First-principles data

Formula & Case & Theory & Remark & Result \\
\hline
4H-carborundum & Fe at an interstitial site (Fe$_{i}$), polytype 4H, defect charge -2, excl. free-carrier scattering, directional avg. & r²SCAN + T-matrix and Boltzmann transport & this method missed its lab check on dopants that give free carriers; the defect's scattering is probably a little low & phonon thermal conductivity at room temperature and a defect density of 1 × 10¹⁷ cm⁻³ 428 W/(m·K); lattice thermal conductivity κ$_L$ (300 K, 1e18 defects/cm³) 418 W/(m·K); lattice heat conductivity for 1 × 10¹⁹ defects per cubic centimeter at room temperature 350 W/(m·K); lattice heat conductivity for 1 × 10²⁰ defects per cubic centimetre at room temperature 194 W/(m·K) \\
the reaction SiClF2* → SiF2* + Cl* on Co/Si-terminated CoSi2(110) & - & harmonic transition-state theory on RPBE//rev-vdW-DF2 & the saddle has no imaginary mode on a rigid slab & log10 of the forward rate constant in s⁻¹ at 200 °C 10.3; log10 of the forward rate constant in s⁻¹ at 300 °C 10.7; log10 of the forward rate constant in s⁻¹ at 400 °C 11.0; lg(k$_{rev}$/s⁻¹) at 300 °C, site-normalised, unit coverages 11.9 \\
aqueous species Al(H$_2$P$_2$O$_7$)(H$_2$O)$_5$⁺ & octahedral, singlet, ligand bound by 1 phosphoryl O, protonated at phosphoryl O ×2; ligand, in any protonation state: pyrophosphate & ωB97M-V/SMD//B3LYP-D4 with no outer waters & - & HOMO energy -10.797 eV; LUMO energy (may be a diffuse state) 0.374 eV; continuum solvation free energy ΔG$_{solv}$ -544.6 kJ mol⁻¹; molecular dipole moment referenced to the center of mass 29.79 D \\
isolated Ru adatom on W(110) under 3% biaxial tensile strain & - & r²SCAN+rVV10 & - & shortest interatomic distance to W at the top of the lowest hopping barrier 2.34 angstrom; height above the topmost atom of the clean surface at the saddle point of the lowest-barrier hop 1.81 angstrom; Bader partial charge at the lowest-barrier hop's transition state -0.58 e; adatom spin moment magnitude (Hirshfeld) at the lowest-barrier hopping saddle point 0.00 μB \\
the aqueous equilibrium [AuBr3(H2O)] + Br⁻ ⇌ [AuBr4]⁻ + H2O & - & r²SCAN-D4/SMD//B3LYP-D4 with no outer waters & the same calculation in ωB97M-V/SMD missed its lab check; the method's mean absolute error on like measurements is 8.8 log units & common logarithm of the equilibrium binding constant at 25 °C 15.8 \\
free-standing (0001) film of 9 cation layers cut from layered hexagonal (P63/mmc) AlN & indices based on a 3.3 × 3.3 × 4.1 Å unit cell, bare surfaces & r²SCAN+rVV10 & this method missed its lab check & relative change in interlayer spacing from the bulk value for cation layers 1 and 2 (layer 1 at the surface, mean of the two faces) -2.9 %; relative change in interlayer spacing from the bulk value for cation layers 2 and 3 (layer 1 at the surface, mean of the two faces) 0.6 %; relative change in interlayer spacing from the bulk value for cation layers 3 and 4 (layer 1 at the surface, mean of the two faces) -0.1 %; relative change in interlayer spacing from the bulk value for cation layers 4 and 5 (layer 1 at the surface, mean of the two faces) 0.0 % \\
H/Si(100)-(2×1) with H-Si-Si-H dimers & etch step (*Si)2(*SiH)SnF + HF(g) → (*Si)2SnF2 + *SiH2 (HF breaking the Sn-Si dimer bond; Sn in place of the reacting Si atom), simulation box with 1.18 nm² in-plane area & transition-state theory on HSE06-D3(BJ)//r²SCAN+rVV10 & r2SCAN+rVV10 missed its lab check on barriers & log10 of the rate of passage through the TS in s⁻¹ per free site from the gas-phase reactant at 1 Torr and 25 °C -11.0; log10 of the rate of passage through the TS in s⁻¹ per free site from the gas-phase reactant at 1 Torr and 250 °C -4.9; log10 of the rate of passage through the TS in s⁻¹ per free site from the gas-phase reactant at 1 Torr and 600 °C -1.6; log10 of the rate constant in s⁻¹ for reaction from the adsorbed state at 25 °C -9.7; log10 of the rate constant in s⁻¹ for reaction from the adsorbed state at 250 °C 0.0; log10 of the rate constant in s⁻¹ for reaction from the adsorbed state at 600 °C 5.3 \\
Mo(C$_2$H$_5$)F$_2$(ads) → Mo(C$_2$H$_5$)F(ads) + F(ads) on the Mo(110) surface & - & RPBE//rev-vdW-DF2 & this method puts whole depositions too far uphill & surface reaction energy ΔE, each adsorbate in its own cell -0.25 eV \\